According to PBEsol, a film with its surfaces parallel to the (101̄0) planes of AuGa (thickness ≈ 10 Å, Pb substituted for the outermost Ga) (remark: doubtful) has a density of electronic states g(E) within roughly 0.2 eV on either side of the Fermi level of 0.388 states/eV per atom.
At the r²SCAN level, InGa₄Al (C2/m) (remark: doubtful) shows a density of electronic states g(E) within roughly 0.2 eV on either side of the Fermi level of 0.352 states/eV per atom.
At the r2SCAN+rVV10 level, ScNb₂B₄ (Immm) shows a density of electronic states g(E) within roughly 0.2 eV on either side of the Fermi level of 0.223 states/eV per atom.
According to HSE06, a film with its surfaces parallel to the (112̄0) planes of MgYPt₄Al₂ (slab thickness of about 9 Å, surface indexed in the ordered cell) has a density of electronic states g(E) within roughly 0.2 eV on either side of the Fermi level of 0.345 states/eV per atom.
At the r2SCAN+SOC level, TiWB₂ (Pmc2₁) shows a density of electronic states g(E) within roughly 0.2 eV on either side of the Fermi level of 0.173 states/eV per atom.
According to LDA, Ca₃Mg₂Ga₄(1 1 0) surface (C2/m) (12.4 Å thick layer) has a density of electronic states g(E) within roughly 0.2 eV on either side of the Fermi level of 0.679 states/eV per atom.
At the r2SCAN+SOC level, LaFe₂Si(112̄0) surface (R3m) (5.9 Å thick layer) shows a density of electronic states g(E) within roughly 0.2 eV on either side of the Fermi level of 0.728 states/eV per atom, a maximum atom-resolved spin moment of 2.557 μB and a largest orbital moment magnitude on any atom of 0.061 μB.
At the HSE06 level, Fe₂Ge(1 0 1) surface (I4/mmm) (11.3 Å thick layer) shows a density of electronic states g(E) within roughly 0.2 eV on either side of the Fermi level of 0.308 states/eV per atom, a spin polarisation near the Fermi level of -29.05 % and a maximum atom-resolved spin moment of 3.035 μB.
According to r²SCAN, a film with its surfaces parallel to the (010) planes of IrRhAl₄ (≈7-Å-thick layer with the outermost Al substituted by Co, indices in the ordered crystal's lattice basis) has a density of electronic states g(E) within roughly 0.2 eV on either side of the Fermi level of 0.542 states/eV per atom and a maximum atom-resolved spin moment of 2.013 μB.
According to PBEsol, V₅Mo₄Rh(1 0 1) surface (P4/mmm) (11.9 Å thick layer) has a density of electronic states g(E) within roughly 0.2 eV on either side of the Fermi level of 1.020 states/eV per atom.
At the BEEF-vdW level, the (010) surface of Co2Pt6Ni (Fmmm) (22.5 Å film) shows a density of electronic states g(E) within roughly 0.2 eV on either side of the Fermi level of 0.992 states/eV per atom, a spin polarisation near the Fermi level of -55.46 % and a maximum atom-resolved spin moment of 2.051 μB.
At the r²SCAN level, Co₂Pd₂Ni₃ (R3m) shows a density of electronic states g(E) within roughly 0.2 eV on either side of the Fermi level of 1.065 states/eV per atom, a spin polarisation near the Fermi level of -69.79 % and a maximum atom-resolved spin moment of 2.096 μB.